Computed values

formula  symmetry  case  functional  remark  result
3C-SiC (F-43m) with Se on 3.12% of the Si sites (1.5×10²¹ cm⁻³)  -  periodic array of neutral dopants, at the undoped r2SCAN lattice, site symmetry -43m, no spin-orbit coupling  r²SCAN  the same calculation in HSE06 missed its lab check; another form is close in energy, and other methods may prefer it  electron optical mass (pristine host, rigid-band model, same carrier concentration) 0.413 mₑ; bare plasma energy for the same number of electrons in the rigid bands of the undoped host 3.18 eV
OH-terminated β-Ga2O3(010) with 5.8 terminal OH/nm² plus 5.8 bridging OH/nm²  -  reaction O-Sn(OMe)3* + H2O → O-Sn(OH)(OMe)2* + MeOH (co-reactant's ligand exchange; following O-H* + Sn(OMe)4 → O-Sn(OMe)3* + MeOH; the grafted Sn is bonded to two O and one OH of the surface), 1.37 nm² slab cell  transition-state theory on ωB97M-V//r²SCAN+rVV10  r2SCAN+rVV10 missed its lab check on barriers  log₁₀ of the first-order rate constant for reaction from the adsorbed state, in s⁻¹, at 300 °C 1.8; log₁₀ of the first-order rate constant for reaction from the adsorbed state, in s⁻¹, at 400 °C 3.3
hexafluoroacetylacetone (enol) adsorbed on fluorinated rutile SnO2(110), with 4.7 terminal F and 4.7 bridging F per nm²  -  coverage 0.78 × 10¹⁴ cm⁻², molecular state  r²SCAN+rVV10  not checked against measurements; the gap nearly closes, so it's sensitive to the cell and method; depends on the slab's thickness  E_slab+ads − E_slab − E_ads,free -0.70 eV
the reaction Hf(N(CH3)2)* → Hf(CH3NCH2)* + H* on Si-terminated HfSi(210) (axes b < c < a)  -  -  r²SCAN+rVV10//rev-vdW-DF2  this method puts whole depositions too far uphill  ΔrE for separately adsorbed species 0.22 eV
SrF2 (strontium difluoride)  Fm-3m  cleavage on the (111) plane, fluorite structure, cleaved between atomic layers 1.67 Å apart, both surfaces F-terminated  r²SCAN  on a k-mesh that may miss the band edges  calculated band-gap energy at an unrelaxed cleavage opening of 0.15 Å 7.54 eV; calculated band-gap energy at an unrelaxed cleavage opening of 0.3 Å 7.47 eV; calculated band-gap energy at an unrelaxed cleavage opening of 0.41 Å 7.41 eV; calculated band-gap energy at an unrelaxed cleavage opening of 0.45 Å 7.39 eV; calculated band-gap energy at an unrelaxed cleavage opening of 0.6 Å 7.30 eV; calculated band-gap energy at an unrelaxed cleavage opening of 0.8 Å 7.19 eV
4H-carborundum  -  (Mg_Si–Si_C) defect complex, 4H polytype, charge 0, on the Si site with 4 C at 1.88 to 1.89 Å and the C site with 4 Si at 1.89 Å, atom: Mg with 4 C at 2.02 to 2.25 Å and 4 Si at 2.44 to 2.55 Å, part of the defect  HSE06 ΔSCF on r²SCAN geometries  such values missed their lab check, which had only other elements; the frozen core may make Mg's shifts 10 to 20% too large  Mg 2p core-level shift with respect to Mg_Si in the -2 charge state 1.54 eV
Ta2C (ditantalum carbide)  P-3m1  point defect Cr_Ta  PBEsol on r²SCAN geometries  not checked against measurements  solution energy of Cr relative to bulk Cr and bulk Ta 1.45 eV
SiO2 (silicon dioxide)  P3121  cleavage on the (01-12) plane, α-quartz structure, cleaved between atomic planes 0.23 Å apart, O-terminated on one side and Si-terminated on the other  r²SCAN  not checked against measurements; the indices depend on the axes' setting, which may be turned 180° about c from the usual one  ideal cleavage strength (rigid separation) 53.5 GPa; crack opening at the maximum of the traction–separation curve 0.6 angstrom
Ti2AlC  P63/mmc  Pt on C's site  optB86b-vdW on r²SCAN geometries  not checked against measurements  heat of solution of platinum (references: bulk Pt, diamond-phase carbon) 5.13 eV
vapor-phase ligand metathesis of RhH2F4 with SiH4 giving RhH3F3 and SiH3F  -  -  ωB97X-D3(BJ)  a species has a lower, rearranged form; a species is a high-lying quartet, not what would really form  reacting Rh-F bond length in reactant 1 1.81 angstrom; Mayer bond order of the reacting Rh-F bond in the first reactant 0.91; Hirshfeld partial charge on the Rh atom of the first reactant 0.77 e
Re diffusion in bulk hcp Ru  -  -  RPBE  the same calculation in r2SCAN missed its lab check  Qd, including any defect formation 4.95 eV
Ir(CH2CH) adsorbed on Ir(100)  -  -  rev-vdW-DF2  -  shortest bond between an Ir atom of the adsorbate and an Ir atom of the surface 2.51 angstrom; nearest surface Ir distance from adsorbate C 2.05 angstrom; longest intra-adsorbate Ir-C bond length 2.17 angstrom; longest intra-adsorbate C-H bond length 1.10 angstrom; d(C–C) in the adsorbate 1.42 angstrom
Pb2ZrTiO6 (lead zirconate titanate 50/50)  R3m  point defect Be_Zr  HSE  the host's gap is unsure  (2-/0) thermodynamic transition level above the valence band edge 0.53 eV; (2-/0) thermodynamic transition level below the conduction band edge 3.38 eV
subsurface interstitial Cl under the Ni-terminated δ-Ni2Si(100) surface  -  axes b < a < c, 1.9 Cl atoms/nm², most stable site 2.15 to 4.3 Å deep  r²SCAN+rVV10 on rescaled rev-vdW-DF2 geometries  the same calculation in rev-vdW-DF2 missed its lab check on pure metals; the clean slab may be magnetic; a whole plane shifted sideways, so it may depend on the slab's size; metastable, as a structure with a displaced host atom lies over 1 eV lower  absorption energy of chlorine with respect to gaseous HCl minus half a molecule of H2 (negative values are exothermic) 6.83 eV
H2O2-mediated Sn–O bond scission in the SnO2 model cluster Sn(OH)2F-OSn(OH)3 in water without cleavage of the etchant's O–O bond  -  3 extra explicit H2O, [etchant] = 1 M, incoming ligand coordinates to the metal first  PBE0-D3(BJ)/SMD//B3LYP-D4  this method missed its lab check; includes the metal's uptake of water; the metal may hold too few waters; forms with a further bridge, which can be much lower, were left out  free energy of the pre-reaction complex with respect to the isolated reactants at 25 °C -73.7 kJ mol⁻¹; Gibbs free energy of the first transition state (Sn-O bond formation) relative to the separated reactants at 25 °C -54.1 kJ mol⁻¹; free energy of intermediate 1 (bond not yet cleaved, new ligand other than water bound to the metal) at 25 °C with respect to the separated reactants -79.4 kJ mol⁻¹; Gibbs energy ΔG of transition state 2 (transfer of hydrogen) relative to the infinitely separated reactants at 25 °C -61.8 kJ mol⁻¹; Gibbs free energy of the second intermediate (bond intact, new non-water ligand on the metal) relative to the separated reactants at 25 °C -83.6 kJ mol⁻¹; G_rel of the 3rd TS (Sn–O bond scission with H transfer, T = 25 °C, zero at isolated reactants) -38.8 kJ mol⁻¹
gaseous InMe2(nPr)  -  name: dimethyl(propyl)indium  binary-encounter-Bethe (BEB) theory on G0W0 levels//ωB97X-D3(BJ)  this method missed its lab check  maximum total EI cross section 20.6 Å²
P21/c Hf0.5Zr0.5O2 co-doped with 3.12% Sc on the cation sublattice and 1.56% H on the anion sublattice  -  fully relaxed Zr16Hf15ScO63H supercell, one special quasi-random structure  r²SCAN+rVV10  -  ECN of Sc 6.8; average length of bonds to Sc 2.148 angstrom; ECN of Hf 6.7; average length of bonds to Hf 2.126 angstrom; ECN of Zr 6.7; average length of bonds to Zr 2.139 angstrom
Si-O bond cleavage in Si(OH)3-OH by HF in aqueous solution  -  4 additional explicit H₂O, etchant at 1 mol L⁻¹, associative reaction path  DLPNO-CCSD(T)/CBS//B3LYP-D4 plus ωB97M-V/SMD solvation  this method missed its lab check; the change with temperature is unreliable  lg(k/s⁻¹) per bond from Eyring theory at 80 °C and c(etchant) = 1 mol/L 0.6
H/Si(001)-(2×1) (fully covered apart from the reacting sites)  -  band of the twist of GeH2 bonded to two Ge (one mode per cell) at the reacting site after the step Ge2H6(g) → Ge2H5* + H* (at the two atoms of one dimer (bare Si and bare Ge)), lateral cell size 2.4 nm²  r²SCAN+rVV10  the product may have lower forms  contribution of the assigned motion to the band 67 %
non-crystalline InGaZnO4 formed by cooling at 270 kelvin per picosecond  -  Ga atom (neighbours O at 1.87, 1.87 and 1.87 Å; H at 1.53 Å; nearest metal Zn at 3.02 Å; 1.53 Å from the defect) at an O vacancy with one H 4.6 Å away (charge +1; as H on metal; the missing O was bonded to 1 In and 3 Zn; the metals nearest to the vacant site are Zn at 1.9 Å, Zn at 2.3 Å, In at 2.6 Å, Zn at 2.9 Å and Ga at 3.2 Å)  LAK on r²SCAN geometries  such values missed their lab check; a learned potential made the glass; includes a lasting rearrangement of the glass  C_Q (e²qQ/h) of ⁷¹Ga -29.0 MHz; quadrupolar asymmetry parameter ηQ 0.16
surface of amorphous HfO2, initially bare, with 0.8 HBr per nm² added  -  recoil ejection of Br from the surface, outward normal impulse on an outermost bromine atom bound to 1 surface hafnium atom, 1.19 nm² simulation cell at 0 K  r²SCAN molecular dynamics  not checked against measurements; it probably comes clear as an ion, and the cost of making it neutral is counted; the fragment may still share charge with the slab where its flight was stopped; a learned potential made the glass  threshold energy for recoil ejection 5.52 eV; threshold recoil energy normalized to the frozen-atom removal energy 1.11
AB-type Co-on-Co(0001) thermal ALD (A = Co(acac)2, B = O2)  -  doses: 10 Pa for 2 s then 100 Pa for 10 s, with 5 s purges, acac: acetylacetonate  a mean-field microkinetic model on r²SCAN+rVV10//rev-vdW-DF2 (worse than guessing on published processes)  this model missed its lab check; the growth of metal is probably false, as such processes give oxides; the model has no sink for the precursor's carbon, so any that stays limits growth; the precursor may be bound too weakly, as this method favours another spin; saturation is unsure, as dense layers rebuild the surface; no growth of Co, with solid Co3O4 favoured; that may be false, as this functional puts deposition too far uphill  net Co atom uptake per ALD cycle at 100 °C 0.00 atoms/nm²
P21/c Hf0.5Zr0.5O2 with 3.12% of the cations replaced by Y and 3.12% by P  -  fully relaxed Hf15Zr15YPO64 supercell, one special quasi-random structure  HSE06 on r²SCAN+rVV10 geometries  not checked against measurements  ΔE_HOMO relative to the polar Pca2_1 phase, aligned at the anions 0.00 eV; CBM relative to the polar Pca21 phase's CBM, anion-aligned -0.11 eV
amorphous In-Zn mixed oxide with a molar In-to-Zn ratio of 1:2  -  In atom (bonded to 5 O; to 6 O without the defect; 2.32 Å from the defect) at an O vacancy holding one H (charge +1; as H on metal; the missing O was bonded to 1 In and 3 Zn; nearest metals Zn at 1.9 Å, Zn at 2.0 Å, In at 2.3 Å, Zn at 2.6 Å and Zn at 3.4 Å)  r²SCAN  such values missed their lab check, which had only other elements; a learned potential made the glass  ¹¹⁵In quadrupolar coupling constant C_Q 297 MHz; quadrupolar asymmetry parameter ηQ 0.41
surface dissociation step CCHCHCHC* + * → CCHCHCC* + H* on Al/Ru-terminated RuAl(110)  -  -  r²SCAN+rVV10//rev-vdW-DF2  the same calculation in rev-vdW-DF2 missed its lab check; the slab's lower magnetic state isn't used  forward barrier Ea,fwd, referenced to the adsorbed reactant 1.18 eV
Ni on Si's site near the interface of pseudomorphic Si0.75Ge0.25 on Si(001)  -  1.9 Å into the Si from interface 1, at a site bonded to 4 Si  HSE  one site in one model  net spin moment of the cell at charge +2 0.00 μ_B; Ni–Si bond length, the shortest bond of the Ni atom, in charge state +2 2.278 angstrom; IAO partial charge on Ni (charge state +2) 0.34 e
monoclinic ZrO2  P21/c  Ge on Zr's site next to Si on Zr's site, charge -1, spin 1/2, about C1 symmetry  DD-PBE0 on HSE06 geometries  this charge is never the stable one  total spin-up minus spin-down population of the Ge atoms 0.47 electrons; total spin-up minus spin-down population of the O atoms 0.49 electrons; total spin-up minus spin-down population of the Si atoms 0.00 electrons; total spin-up minus spin-down population of the Zr atoms 0.04 electrons
hexagonal La2O3  P-3m1  Ti on La's site, net spin 0 μB at charge +1 and 1 μB at charge 0  DD-r²SCAN  such values missed their lab check  vertical transition energy for radiative electron capture, initial charge state +1 0.12 eV; vertical absorption energy for exciting an electron from the defect at charge 0 to the conduction band 3.14 eV
Zn at the Ir/TiN coincidence phase boundary with (111) planes facing each other and Ti-terminated TiN  -  interfacial solute density of one atom per 1.02 nm², 16:13 surface cells in coincidence at 13.9°, TiN side strained by 0.8% and 0.8%  RPBE  the same calculation in r2SCAN missed its lab check; an idealized interface, with no sites tried inside the TiN; the conductor would break within itself first  Rice-Wang change in cleavage work per impurity atom (negative when embrittling), impurity left on the TiN side of the cleaved interface -0.18 eV
bare W(100)  -  one impact of a neutral 25 eV He atom, incident along the normal, on a line that passes 0.55 Å from W at the top and 1.49 Å from W 1.5 Å below the top, slab at 0 K  RPBE molecular dynamics  not checked against measurements; the slab relaxed to another structure in this functional; one trajectory, not a mean  max. He depth relative to the highest host atom (positive below, negative above) 0.54 angstrom; maximum recoil energy of any slab atom 1.35 eV
ordered In0.25Al0.75As  P-43m  point defect Sn_Al, ordered alloy, chemical potentials referenced to the elemental phases  rev-vdW-DF2 with HSE06 band edges  not checked against measurements  ΔHf (EF = E_VBM + Eg/2) 1.32 eV; most stable charge state with the Fermi level at midgap 1 e
gaseous W(CO)3(PH3)  -  name: tricarbonyl(phosphine)tungsten  CCSD(T)//ωB97X-D3(BJ)  not checked against measurements  vertical IE 7.70 eV; adiabatic ionisation potential (AIP) 7.53 eV; vertical electron affinity EA_v 1.41 eV; adiabatic electron affinity (AEA) 1.56 eV; anion VDE 1.60 eV